Computed values

[rev-vdW-DF2] GeSb2S4, neutral S-on-Sb antisite (site 2 of 2) in a sheet, 28-atom cell (remark: doubtful): net spin magnetization integrated over the cell = 0.314 μ_B, maximum local spin moment = 0.039 μ_B
[r²SCAN] pyrite-type PtSb2 (Pa-3), v(Pt)^× defect, 24-atom cell: density of states N(E) averaged over approximately E_F ± 0.4 eV = 0.339 states/eV per atom